A B atom (bonded to 3 F, and to O of the surface) of intact adsorbed BF3 on amorphous HfO2 with 6.7 F per nm² (coverage 0.84 per nm²) was studied in PBEsol ΔSCF on r2SCAN+rVV10 geometries (remark: its lab check passed, but had no case like this; one small patch, and a learned potential made the glass; the surface is metastable, as it has a lower form), where its EB(B 1s) (adsorbate-free surface E_vac = 0, calibrated to one experimental line) equals 199.72 eV.